- Ni₅CuGa₄ in #123, -1.6% (001) biaxial strain: r2SCAN meta-GGA lattice constant a 2.834 Å, unit cell dimension c 14.51 Å, mass per unit volume 9.061 g/cm^3, mean NN distance 2.464 Å, smallest first-neighbour distance of nickel 2.432 Å, largest Ni–ligand distance in the first coordination shell 2.957 Å